Relaxed structures from a DFT study of As on Pt's site at the intrinsic stacking fault on (111) in Pt (Fm-3m)

They can include metastable forms and reference structures, such as a clean host or a free molecule. Learned potentials proposed many of the starting structures, and made any amorphous part.

A guest at one site (AsPt131), relaxed in r2SCAN with the slip held:
132
Lattice="8.3613 -4.8274 0 0 9.6548 0 0 0 25.1164" pbc="T T T"
As 0.002 9.636 0.151
Pt 5.565 -3.212 2.238
Pt 1.399 -0.807 2.242
Pt 4.175 -0.796 2.242
Pt 6.964 -0.814 2.241
Pt 0.001 1.612 2.233
Pt 2.796 1.617 2.239
Pt 5.582 1.61 2.242
Pt 1.396 4.015 2.242
Pt 4.185 4.032 2.242
Pt 6.963 4.02 2.239
Pt -0.001 6.424 2.241
Pt 2.778 6.438 2.244
Pt 6.967 -4.022 4.515
Pt 2.797 -1.614 4.533
Pt 5.573 -1.609 4.523
Pt 1.395 0.806 4.516
Pt 4.181 0.806 4.524
Pt 6.968 0.802 4.523
Pt 0 3.227 4.529
Pt 2.789 3.22 4.524
Pt 5.566 3.213 4.53
Pt 1.393 5.63 4.525
Pt 4.18 5.633 4.524
Pt 0 8.043 4.517
Pt 4.19 -2.419 6.807
Pt 6.971 -2.413 6.793
Pt 0 0 6.788
Pt 2.786 -0.003 6.794
Pt 5.574 0 6.797
Pt 1.39 2.415 6.793
Pt 4.171 2.408 6.806
Pt 6.965 2.416 6.793
Pt 0 4.838 6.806
Pt 2.787 4.828 6.798
Pt 5.575 4.824 6.793
Pt 1.396 7.244 6.794
Pt 5.576 -3.22 9.063
Pt 1.393 -0.804 9.06
Pt 4.18 -0.804 9.063
Pt 6.967 -0.806 9.063
Pt 0 1.609 9.06
Pt 2.784 1.608 9.063
Pt 5.575 1.61 9.063
Pt 1.393 4.022 9.063
Pt 4.181 4.023 9.063
Pt 6.968 4.023 9.06
Pt 0 6.439 9.063
Pt 2.786 6.437 9.064
Pt 6.968 -4.023 11.358
Pt 2.788 -1.61 11.361
Pt 5.575 -1.609 11.36
Pt 1.393 0.804 11.358
Pt 4.18 0.804 11.36
Pt 6.967 0.804 11.36
Pt 0 3.22 11.362
Pt 2.787 3.219 11.36
Pt 5.573 3.217 11.361
Pt 1.394 5.632 11.361
Pt 4.181 5.632 11.36
Pt 0 8.045 11.358
Pt 5.574 -3.218 13.687
Pt 1.393 -0.805 13.69
Pt 4.18 -0.804 13.689
Pt 6.967 -0.805 13.689
Pt 0 1.609 13.69
Pt 2.788 1.61 13.687
Pt 5.574 1.609 13.688
Pt 1.394 4.023 13.689
Pt 4.181 4.023 13.689
Pt 6.968 4.023 13.69
Pt 0 6.435 13.688
Pt 2.787 6.436 13.689
Pt 6.968 -4.023 15.988
Pt 2.787 -1.609 15.987
Pt 5.575 -1.61 15.986
Pt 1.394 0.805 15.987
Pt 4.18 0.804 15.985
Pt 6.967 0.806 15.986
Pt -0.001 3.218 15.988
Pt 2.786 3.218 15.985
Pt 5.575 3.219 15.987
Pt 1.393 5.633 15.986
Pt 4.181 5.631 15.986
Pt 0 8.046 15.988
Pt 4.174 -2.41 18.246
Pt 4.188 2.418 18.245
Pt 0 4.82 18.246
Pt 6.967 -2.416 18.255
Pt 0 0.001 18.259
Pt 2.785 0.002 18.253
Pt 5.574 0 18.251
Pt 1.394 2.411 18.254
Pt 6.971 2.416 18.254
Pt 2.787 4.827 18.251
Pt 5.576 4.829 18.254
Pt 1.391 7.242 18.254
Pt 5.561 -3.212 20.514
Pt 1.394 -0.804 20.533
Pt 4.18 -0.803 20.525
Pt 6.966 -0.807 20.525
Pt 0 1.608 20.533
Pt 2.8 1.616 20.513
Pt 5.577 1.609 20.524
Pt 1.394 4.021 20.525
Pt 4.181 4.025 20.524
Pt 6.969 4.024 20.532
Pt 0 6.422 20.514
Pt 2.784 6.436 20.525
Pt 6.977 -4.028 22.808
Pt 2.787 -1.609 22.804
Pt 5.582 -1.613 22.804
Pt 1.385 0.801 22.808
Pt 4.174 0.799 22.803
Pt 6.966 0.812 22.803
Pt 0 3.218 22.803
Pt 2.78 3.216 22.803
Pt 5.574 3.218 22.802
Pt 1.395 5.641 22.804
Pt 4.187 5.627 22.803
Pt 0 8.056 22.807
Pt 4.177 -2.411 25.079
Pt 6.972 -2.425 25.072
Pt 2.774 0.006 25.074
Pt 5.573 0 25.082
Pt 1.392 2.407 25.072
Pt 4.185 2.417 25.078
Pt 6.975 2.422 25.073
Pt 0 4.824 25.078
Pt 2.788 4.831 25.082
Pt 5.586 4.832 25.073
Pt 1.385 7.252 25.075

A guest at one site (AsPt131), relaxed in r2SCAN with the slip held:
132
Lattice="8.3613 -4.8274 0 0 9.6548 0 0 0 25.1164" pbc="T T T"
Pt 5.574 -3.218 2.24
Pt 1.402 -0.796 2.231
Pt 4.172 -0.796 2.231
Pt 6.964 -0.802 2.236
Pt 0.012 1.612 2.231
Pt 5.563 1.612 2.231
Pt 1.396 4.011 2.231
Pt 4.178 4.011 2.231
Pt 6.972 4.025 2.236
Pt 0 6.437 2.24
Pt 2.787 6.432 2.236
As 2.787 1.609 2.423
Pt 6.974 -4.015 4.516
Pt 5.564 -1.608 4.516
Pt 8.351 -1.603 4.514
Pt 1.39 0.803 4.512
Pt 4.184 0.803 4.512
Pt 6.962 0.812 4.516
Pt 2.787 3.222 4.512
Pt 5.585 3.224 4.514
Pt 1.39 5.623 4.516
Pt 4.184 5.623 4.516
Pt 0.01 8.047 4.516
Pt 2.787 8.034 4.514
Pt 4.181 -2.414 6.792
Pt 6.967 -2.414 6.792
Pt 2.787 -0.002 6.787
Pt 5.583 -0.005 6.8
Pt 1.392 2.414 6.787
Pt 4.182 2.414 6.787
Pt 6.968 2.414 6.792
Pt 0 4.828 6.792
Pt 2.787 4.838 6.8
Pt 5.574 4.828 6.792
Pt 8.352 4.822 6.8
Pt 1.393 7.241 6.792
Pt 5.574 -3.218 9.059
Pt 1.389 -0.801 9.059
Pt 4.185 -0.801 9.059
Pt 6.98 -0.812 9.068
Pt 0.001 1.604 9.059
Pt 2.787 1.609 9.057
Pt 5.573 1.604 9.059
Pt 1.399 4.025 9.059
Pt 4.175 4.025 9.059
Pt 6.955 4.016 9.068
Pt 0 6.437 9.059
Pt 2.787 6.451 9.068
Pt 2.787 -1.606 11.359
Pt 5.576 -1.61 11.358
Pt 1.393 0.804 11.36
Pt 4.182 0.804 11.36
Pt 6.969 0.803 11.358
Pt 0.003 3.217 11.359
Pt 2.787 3.219 11.36
Pt 5.572 3.217 11.359
Pt 8.359 3.218 11.358
Pt 1.394 5.634 11.358
Pt 4.18 5.634 11.358
Pt 6.966 5.63 11.358
Pt 5.574 -3.218 13.686
Pt 1.396 -0.805 13.688
Pt 4.179 -0.805 13.688
Pt 6.965 -0.803 13.687
Pt 0.001 1.611 13.688
Pt 2.787 1.609 13.689
Pt 5.574 1.611 13.688
Pt 1.392 4.021 13.688
Pt 4.182 4.021 13.688
Pt 6.971 4.025 13.687
Pt 0 6.437 13.686
Pt 2.787 6.433 13.687
Pt 6.968 -4.022 15.984
Pt 2.787 -1.61 15.985
Pt 5.574 -1.609 15.984
Pt 1.393 0.804 15.989
Pt 4.181 0.804 15.989
Pt 6.967 0.805 15.984
Pt -0.001 3.219 15.985
Pt 2.787 3.218 15.989
Pt 5.575 3.219 15.985
Pt 1.394 5.631 15.984
Pt 4.181 5.631 15.984
Pt 0.001 8.046 15.984
Pt 4.182 -2.412 18.249
Pt 6.969 -2.415 18.249
Pt 6.967 2.412 18.249
Pt 0.002 4.827 18.249
Pt 5.572 4.827 18.249
Pt 1.393 7.243 18.249
Pt 2.787 0.001 18.253
Pt 5.576 -0.001 18.252
Pt 1.394 2.413 18.253
Pt 4.18 2.413 18.253
Pt 2.787 4.83 18.252
Pt 8.359 4.826 18.252
Pt 5.574 -3.218 20.521
Pt 1.396 -0.803 20.523
Pt 4.178 -0.803 20.523
Pt 6.961 -0.801 20.516
Pt 0.002 1.611 20.523
Pt 2.787 1.609 20.529
Pt 5.572 1.611 20.523
Pt 1.393 4.02 20.523
Pt 4.181 4.02 20.523
Pt 6.974 4.027 20.516
Pt 0 6.437 20.521
Pt 2.787 6.429 20.516
Pt 6.97 -4.02 22.8
Pt 5.571 -1.609 22.8
Pt 8.348 -1.602 22.788
Pt 1.394 0.805 22.808
Pt 4.18 0.805 22.808
Pt 6.966 0.808 22.8
Pt 2.787 3.217 22.808
Pt 5.587 3.226 22.788
Pt 1.392 5.629 22.8
Pt 4.183 5.629 22.8
Pt 0.004 8.046 22.8
Pt 2.787 8.031 22.788
Pt 4.182 -2.406 25.078
Pt 6.974 -2.418 25.078
Pt 0 0 25.077
Pt 2.787 0.009 25.081
Pt 5.574 0 25.077
Pt 1.401 2.409 25.081
Pt 4.173 2.409 25.081
Pt 6.962 2.409 25.078
Pt 0.007 4.825 25.078
Pt 2.787 4.827 25.077
Pt 5.567 4.825 25.078
Pt 1.392 7.248 25.078
